Computed values

Calculations on copper(II) hydrogen phosphate (R3̄) with r2SCAN meta-GGA yield an effective mass of holes in the c direction of 5.3 m_0.
With r2SCAN+rVV10, we obtain for potassium trichlorocadmate (Pnma) an a-axis hole mass m_h,a of 2.0 m_0, an effective mass of holes in the b direction of 2.2 m_0 and an effective mass of holes in the c direction of 11 m_0.
With r2SCAN meta-GGA, we obtain for Ag₂MgGeO₄ (I4̄) a m_h (∥ ab) of 2.3 m_0.
With r2SCAN meta-GGA, we obtain for Li₃Pr₂(BO₃)₃ (P2₁/c) an effective hole mass along a direction tilted 3° from the normal to the a–b plane of 1.5 m_0, an effective mass of holes in the b direction of 1.7 m_0 and a hole effective mass at 3° from the a axis of 28 m_0.
With r2SCAN+U, we obtain for BiMnPaO₆ (P312) a m_h (∥ ab) of 1.8 m_0 and an effective mass of holes in the c direction of 1.1 m_0.
With r2SCAN+rVV10, we obtain for KYHgSe₃ (Cmcm) an a-axis hole mass m_h,a of 0.33 m_0, an effective mass of holes in the c direction of 1.6 m_0 and an effective mass of holes in the b direction of 2.2 m_0.
Calculations on AcTeF (P63/mmc) with r2SCAN+rVV10 yield a m_h (∥ ab) of 0.99 m_0 and an effective mass of holes in the c direction of 1.2 m_0.
With r2SCAN+rVV10, we obtain for LiCa₂ScTe₄ (P2/m) an effective mass of holes in the b direction of 0.40 m_0, a hole effective mass at 2° from the a axis of 0.49 m_0 and an effective hole mass along a direction tilted 2° from the normal to the a–b plane of 0.92 m_0.
Calculations on CsK₄CuSb₂ (R3̄m) with r2SCAN+rVV10 yield a m_h (∥ ab) of 1.7 m_0 and an effective mass of holes in the c direction of 0.77 m_0.
With r2SCAN+U, we obtain for Ba(VO)₂(PO₄)₂ (P2₁/c) an a-axis hole mass m_h,a of 21 m_0.
With r2SCAN+rVV10, we obtain for Sr₂BiInTe₅ (Cmc2₁) an effective mass of holes in the c direction of 0.33 m_0, an a-axis hole mass m_h,a of 0.33 m_0 and an effective mass of holes in the b direction of 45 m_0.
With r2SCAN meta-GGA, we obtain for Ba2SiO4 (Pnma) an effective mass of holes in the b direction of 1.1 m_0, an effective mass of holes in the c direction of 3.6 m_0 and an a-axis hole mass m_h,a of 6.2 m_0.